DFT (r2SCAN) predicts that C on the Si site at the (111) twin boundary in MnP-type NiSi (Γ = 1/1.14 atoms/nm²) (remark: not checked against measurements; the cut leaves faces that lie above the crystal's plain ones) has a Rice-Wang change in work of separation per solute atom, solute at its most stable site on either fracture surface (negative if embrittling) of -0.72 eV, a change in ideal work of separation per area, solute in its most stable free-surface site on either side of -0.10 J m-2 and an E(solute at its most stable site on either fracture surface) − E(solute substituted in bulk NiSi) of -1.86 eV.
DFT-PBEsol predicts that S on the Ru site at the coincidence interface between RuAl(110) and Ti-terminated TiN(111) (1.64 nm² of interface per solute atom, surface cell ratio 13:21, relative rotation 11.3°, residual TiN strain 1.7% / -1.2%) (remark: the same calculation in r2SCAN missed its lab check; an idealized interface, with no sites tried inside the TiN; the conductor would break within itself first) has a Rice-Wang strengthening energy per solute atom (positive = strengthening, negative = embrittling), solute remaining on the TiN surface of -2.96 eV.
DFT-PBEsol gives Mg at the coincidence interface of Cu(111) with N-terminated TiN(111) (one solute atom per 0.66 nm², matched at 4:3 surface cells, rotated by 30°, TiN strained by -2.4% and -2.4%) (remark: the same calculation in r2SCAN missed its lab check; an idealized interface, with no sites tried inside the TiN; the two sides sheared, so it depends on the coverage) a Rice-Wang strengthening energy per solute atom (positive = strengthening, negative = embrittling), solute remaining on the TiN surface of -1.83 eV.
RPBE predicts that P substituting for Si at the coincidence interface of C54 TiSi2(001) with Ru(0001) (1 solute atom per 0.79 nm², 1:3 surface cell match, 29.9° rotation, Ru strained by 2% and 1.4%, a < b < c setting) (remark: the same calculation in r2SCAN missed its lab check; an idealized interface, with no sites tried inside the Ru; the conductor would break within itself first) has a Rice-Wang strengthening energy per solute atom (positive = strengthening, negative = embrittling), solute remaining on the TiSi2 surface of -0.36 eV.
rev-vdW-DF2 gives interstitial N at the coincidence interface of Si-terminated CoSi2(111) with two sheets of graphene (solute density one per 1.10 nm², 3:7 coincidence cell, 10.9° rotation, graphene strained by 0.1% and 0.1%) (remark: the same calculation in r2SCAN missed its lab check; an idealized interface, with no sites tried inside the graphene) a segregation-induced change in the ideal work of separation per solute atom left on the graphene side (Rice-Wang, negative = embrittling) of 3.93 eV.
RPBE predicts that Sn at the Cu(111)/TaN(0001) coincidence interface with N-terminated WC-type TaN (0.66 nm² of interface per solute atom, surface cell ratio 4:3, relative rotation 30°, residual TaN strain -0.6% / -0.6%) (remark: the same calculation in r2SCAN missed its lab check; an idealized interface, with no sites tried inside the TaN; the fracture surfaces are metastable) has a solute-induced change in the work of separation per solute atom in the Rice-Wang model, solute on the Cu side after fracture (negative = embrittling) of -1.15 eV.
RPBE predicts that the Σ3 [1-10](112) symmetric tilt grain boundary in RuAl of CsCl type, doped with C on an interstitial site (Γ = 1/0.87 atoms/nm²) (remark: not checked against measurements) has a Rice-Wang change in work of separation per solute atom, solute at its most stable site on either fracture surface (negative if embrittling) of -0.37 eV.
RPBE predicts that C at the Σ13 (510) symmetric tilt grain boundary about [001] in fcc Cu (Γ = 1/0.98 atoms/nm²) (remark: only its sign in r2SCAN was checked against measurements) has a Rice-Wang change in work of separation per solute atom, solute at its most stable site on either fracture surface (negative if embrittling) of -0.16 eV.
DFT (r2SCAN) gives Co substitution for Al at the (112)[1-10] symmetric tilt GB in CuAl2 (θ phase) (Γ = 1/0.83 atoms/nm²) (remark: not checked against measurements; a lower, rearranged form isn't counted; the fracture surfaces are metastable) a ΔW_sep per solute atom (Rice-Wang), as-cleaved solute site, negative for embrittlement of 0.83 eV, a segregation-induced change in ideal work of fracture per unit area, solute staying at its as-cleaved site of 0.16 J m-2 and a solute segregation energy to the free surface of CuAl2, substitutional bulk reference, no migration to another surface site after cleavage (negative favours segregation) of -0.25 eV.
DFT (r2SCAN) gives Pt at the coincidence interface of Cu(111) with β-Si3N4(0001) (one solute atom per 0.50 nm², matched at 9:1 surface cells, rotated by 0°, Si3N4 strained by -0.3% and -0.3%) (remark: this method missed its lab check; an idealized interface, with no sites tried inside the Si3N4; the conductor would break within itself first; the fracture surfaces are metastable) a solute-induced change in the work of separation per solute atom in the Rice-Wang model, solute on the Cu side after fracture (negative = embrittling) of 0.14 eV and a ΔW_sep (solute on the Cu fracture surface) of 0.05 J m-2.
rev-vdW-DF2 predicts that O at the coincidence interface of Ir(111) with two sheets of graphene (one solute atom per 0.83 nm², matched at 13:16 surface cells, rotated by 13.9°, graphene strained by -0.5% and -0.5%) (remark: the same calculation in r2SCAN missed its lab check; an idealized interface, with no sites tried inside the graphene) has a solute-induced change in the work of separation per solute atom in the Rice-Wang model, solute on the Ir side after fracture (negative = embrittling) of -0.22 eV.
RPBE gives F segregant at the N-terminated Ir(111)/TiN(111) coincidence interface (1.02 nm² of interface per solute atom, surface cell ratio 16:13, relative rotation 13.9°, residual TiN strain 0.8% / 0.8%) (remark: the same calculation in r2SCAN missed its lab check; an idealized interface, with no sites tried inside the TiN) a Rice-Wang strengthening energy per solute atom (positive = strengthening, negative = embrittling), solute remaining on the TiN surface of -2.42 eV.